r2SCAN run on ThScNa₃O₅ [#8] finished: mass density = 5.29 g/cm³, decomposition energy (negative if stable) = 79 meV per atom, cohesive energy (E_coh) = 5.60 eV atom⁻¹
r2SCAN+U run on Fe₃CaO₅ [#63] finished: mass density = 4.95 g/cm³, decomposition energy (negative if stable) = -3 meV per atom
r2SCAN+rVV10 run on Hf3Te2 [I4/mmm] finished: mass density = 10.60 g/cm³, decomposition energy (negative if stable) = -30 meV per atom, cohesive energy (E_coh) = 5.72 eV atom⁻¹, D(E_F) = 0.38 per eV per atom
r2SCAN run on KBa2CuO2Cl3 [P4/mmm] finished: mass density = 4.11 g/cm³, decomposition energy (negative if stable) = 49 meV per atom, cohesive energy (E_coh) = 4.32 eV atom⁻¹
r2SCAN+rVV10 run on Cs2O2 [Immm] finished: mass density = 4.86 g/cm³, decomposition energy (negative if stable) = -88 meV per atom, cohesive energy (E_coh) = 3.04 eV atom⁻¹; vs measured: density = 4.74 g/cm³ (powder, X-ray density)
r2SCAN run on MnLaBaO₄ [#107] finished: mass density = 6.47 g/cm³, decomposition energy (negative if stable) = 40 meV per atom, cohesive energy (E_coh) = 5.89 eV atom⁻¹
PBE run on MoAg₂O₄ [#70] finished: mass density = 4.92 g/cm³, decomposition energy (negative if stable) = -25 meV per atom, cohesive energy (E_coh) = 4.60 eV atom⁻¹; vs measured: MoAg2O4 (Fd-3m): density = 6.18 g/cm³
r2SCAN run on KSbS₂ [#15] finished: mass density = 3.13 g/cm³, decomposition energy (negative if stable) = -30 meV per atom, cohesive energy (E_coh) = 3.20 eV atom⁻¹; vs measured: density = 3.19 g/cm³ (direct density measurement)